Simulation summary

Compound; Space group; System; Theory; Remark; Substitution energy [eV]
MoN; P3m1, No. 156; Sb_Mo, 1 in 18; r²SCAN; doubtful; 4.24
MnRhSb; F-43m, No. 216; In_Sb, 1 in 8; PBEsol; -; 1.16